First-principles data

hydroxylated monoclinic HfO2(-111), with 2.3 terminal OH and 2.3 bridging OH per nm², surface Hf atom (bonded to 6 O, and to O of the adsorbate; 1.8 Å below the adsorbate-free surface's top heavy atom; one of 2 alike) beside reacted MeSO3H (split into CH3O3S (on Hf) and H (on O)), coverage 0.76 per nm²; r2SCAN ΔSCF on r2SCAN+rVV10 geometries (remark: its lab check passed, but had no case like this; its calibration, in a metal, may not carry over; other products may be lower; less sure for a transition metal in a compound); Hf 4f7/2 BE (vs. E$_{vac}$ of the adsorbate-free surface, one-point calibration to experiment): 21.46 eV